First-principles data

| crystal | case | functional | remark | result |
|---|---|---|---|---|
| adsorbate-free Ir(111) surface | ordered monolayer of the carboxylic acid C12H22O2 (R-COOH → RCOO* + ½ H2, R = undec-10-enyl), coverage 3.93 molecules nm⁻², 1 per surface cell | optB88-vdW on rev-vdW-DF2 geometries | not checked against measurements; a thicker slab probably binds a little more strongly | average reaction energy per adsorbate (uncoated surface and gas as reference, negative = favourable) -1.98 eV |
| bare tetragonal SrTiO3(001), TiO2-ended | ordered monolayer of the amine C4H11N (R-NH2 → RNH2*, R = butyl), 4.95 molecules per nm², 3 per cell | rev-vdW-DF2 | not checked against measurements | average reaction energy per adsorbate (uncoated surface and gas as reference, negative = favourable) -1.29 eV; ΔE_rxn per unit area (vs uncoated surface + gas, negative if exothermic) -6.4 eV/nm² |